{"compound": "ScIrSi", "space_group": "No. 189", "method": "DFT (r2SCAN)", "electronic DOS at the Fermi energy [per eV per atom]": 0.26}
{"compound": "Ti4Ir5Cu", "space_group": "No. 123", "method": "DFT (r2SCAN)", "electronic DOS at the Fermi energy [per eV per atom]": 0.69}
{"compound": "CoRh2Zn", "space_group": "No. 225", "method": "DFT (r2SCAN)", "electronic DOS at the Fermi energy [per eV per atom]": 0.80}
{"compound": "Co8Au", "space_group": "I4/mmm", "method": "DFT (r2SCAN)", "electronic DOS at the Fermi energy [per eV per atom]": 0.64}
{"compound": "Pd2Pt2Cu", "space_group": "No. 166", "method": "DFT (r2SCAN)", "electronic DOS at the Fermi energy [per eV per atom]": 1.16}
{"compound": "Ca2GeN2", "space_group": "No. 135", "method": "DFT (r2SCAN)", "electronic DOS at the Fermi energy [per eV per atom]": 0.055}
{"compound": "Ce3YN4", "space_group": "No. 65", "method": "DFT (r2SCAN)", "electronic DOS at the Fermi energy [per eV per atom]": 0.86}
{"compound": "Ti2Ni2GeSb", "space_group": "No. 122", "method": "DFT (r2SCAN)", "electronic DOS at the Fermi energy [per eV per atom]": 0.55}
{"compound": "PdAl6", "space_group": "No. 63", "method": "DFT (r2SCAN)", "electronic DOS at the Fermi energy [per eV per atom]": 0.38}
{"compound": "YNi3Al9", "space_group": "No. 155", "method": "DFT (r2SCAN)", "electronic DOS at the Fermi energy [per eV per atom]": 0.18}
{"compound": "SmZnSn", "space_group": "P63/mmc", "method": "DFT (r2SCAN)", "electronic DOS at the Fermi energy [per eV per atom]": 0.17}
{"compound": "BaAgInBi2", "space_group": "No. 119", "method": "r²SCAN+rVV10", "electronic DOS at the Fermi energy [per eV per atom]": 0.088}